First-principles data

[DFT-PBEsol] rock-salt YN (space group Fm-3m), -4.5% uniaxial strain along [110]: calculated E_gap = 0.00 eV; vs experimental value: unstrained YN (Fm-3m): band gap 1.5 eV
[DFT-PBE] NiZnAl2 (space group P21/m): minimum distance from Ni to its nearest neighbors = 2.417 Å, d_max from Ni to its first coordination shell = 2.924 Å
[rigid-ion Morse (force field)] MgZnAl4O8 (space group F-43m): shear modulus (VRH average) = 83.64 GPa, E_VRH = 222.6 GPa, elastic tensor component C11 = 280.4 GPa, elastic tensor component C12 = 188.1 GPa, elastic tensor component C44 = 124.4 GPa, νH = 0.331
[PET-MAD-S 1.6 (machine-learned potential)] In3Al2GaSe4Te2, isolated sheet, +3% uniaxial strain along a shortest lattice vector: E_strained − E_unstrained = 5.145 meV per atom, σ2D (uniaxial, tensile positive) = 1.517 N/m
[HSE06@PBE] InS, isolated sheet, +1.5% biaxial strain in its plane: calculated minimum direct energy gap = 2.559 eV
[HSE06@PBE] WMoO6 (space group Pc): calculated minimum direct energy gap = 3.492 eV
[DFT-PBE] PbZnSe2, isolated sheet, +4.5% biaxial strain in its plane: ⟨dNN⟩ = 2.673 Å, geometric thickness (center to center of the outermost atoms) = 4.828 Å, minimum distance from Se to its nearest neighbors = 2.491 Å, d_max from Se to its first coordination shell = 2.855 Å
[GFN1-xTB (tight binding)] GeSi4C5 (space group R3m), +3% biaxial strain in the (0001) plane: electron band mass = 0.50 m_e
[DFT-PBE] YHg (space group Pm-3m): compression modulus = 66 GPa
[r2SCAN+rVV10] FeMn (space group Pm-3m): magnetic moment = 1.53 μ_B/atom
[SevenNet-l3i5 (machine-learned potential)] EuCoPdAl9 (space group P-6m2): shear modulus (VRH average) = 24.31 GPa, E_VRH = 66.48 GPa, elastic tensor component C11 = 123.3 GPa, elastic tensor component C12 = 83.91 GPa, elastic tensor component C13 = 62.11 GPa, elastic tensor component C33 = 101.6 GPa
[rev-vdW-DF2] Ge3Ga2Se6 (space group R3m): mass density = 5.522 g/cm^3, ⟨dNN⟩ = 2.600 Å, lattice parameter a = 3.807 Å, unit cell dimension c = 59.75 Å, avg. 1NN shell distance (Se site) = 2.637 Å